DFT results

At the DFT (r2SCAN) level, tetragonal Sn₃GeO₈ (P4̄m2) (biaxial ε∥ = +2%, (110) plane) shows a lowest Γ-point phonon frequency excluding acoustic modes (imaginary reported as negative) of 57.21 cm^-1, a ⟨ε∞⟩ of 3.877 and a static refractive index n(0) averaged over directions of 1.969.

According to DFT (r2SCAN), trigonal BaSnWO₆ (P312) has a lowest Γ-point phonon frequency excluding acoustic modes (imaginary reported as negative) of 80.56 cm^-1, a ⟨ε∞⟩ of 3.779, a static refractive index n(0) averaged over directions of 1.944 and a birefringence Δn (ne − no) of -0.243.

At the DFT (r2SCAN) level, Ba5Se4Te (Immm) shows a lowest Γ-point phonon frequency excluding acoustic modes (imaginary reported as negative) of 46.48 cm^-1, a ⟨ε∞⟩ of 4.885 and a static refractive index n(0) averaged over directions of 2.210.

According to DFT (PBEsol), In6GaAs3Sb4 (Cm) (at 2 GPa) has a lowest Γ-point phonon frequency excluding acoustic modes (imaginary reported as negative) of 28.52 cm^-1.

According to SevenNet-0 (machine-learned potential), infinite-layer LaNiO₂ (biaxial ε∥ = -3%, (100) plane) has a lowest Γ-point phonon frequency excluding acoustic modes (imaginary reported as negative) of -102.8 cm^-1.

At the HSE12 level, XA-type Mn₂FeAl (constrained to the Mn₂FeGa lattice) (remark: doubtful) shows a lowest Γ-point phonon frequency excluding acoustic modes (imaginary reported as negative) of 162.5 cm^-1.

At the DFT (r2SCAN) level, monoclinic CuNbO₃ (C2/m) shows a lowest Γ-point phonon frequency excluding acoustic modes (imaginary reported as negative) of 37.16 cm^-1.

At the DFT (r2SCAN) level, orthorhombic Ta₂PtPd (Cmmm) (biaxial ε∥ = +1.5%, (001) plane) shows a lowest Γ-point phonon frequency excluding acoustic modes (imaginary reported as negative) of 57.64 cm^-1.

According to DFT (PBEsol), rhombohedral Sn₄GeS₅ (R3̄m) has a lowest Γ-point phonon frequency excluding acoustic modes (imaginary reported as negative) of -49.94 cm^-1.

At the DFT (PBEsol) level, hexagonal KLiTe (P6̄m2) shows a lowest Γ-point phonon frequency excluding acoustic modes (imaginary reported as negative) of 91.90 cm^-1, a ⟨ε∞⟩ of 4.386, a lattice thermal conductivity at 300 K, averaged over x, y and z of 1.679 W/(m·K), a phonon thermal conductivity perpendicular to the c-axis at 300 K of 2.080 W/(m·K), a lattice contribution to the c-axis thermal conductivity at 300 K of 0.878 W/(m·K) and a κl,avg (300 K, no isotope scattering) of 1.780 W/(m·K).

At the hybrid DFT (HSE06) level, NaCdIrH6 (F-43m) (at 5 GPa) shows a lowest Γ-point phonon frequency excluding acoustic modes (imaginary reported as negative) of 89.69 cm^-1.

At the hybrid DFT (HSE06) level, Ca2HfTiSb4 (P2/m) shows a lowest Γ-point phonon frequency excluding acoustic modes (imaginary reported as negative) of 57.91 cm^-1.